Simulation summary

Q: What does r2SCAN+rVV10 give for Hf2Sn2S3Se5 (space group Pm) (remark: doubtful: it includes the strain energy of another functional's geometry)?
A: The energy of formation is -1.03 eV/atom.

Task: estimate the r2SCAN meta-GGA result for monoclinic InGaO3 (space group C2/m).
Answer: energy of formation -1.97 eV/atom

Task: estimate the DFT-LDA result for Cs2Au2I3Cl3 (space group Fmm2) (remark: doubtful: it includes the strain energy of another functional's geometry).
Answer: energy of formation -1.05 eV/atom

Task: estimate the GGA-PBE result for a 2D form of Al3Se2S.
Answer: energy of formation -0.77 eV/atom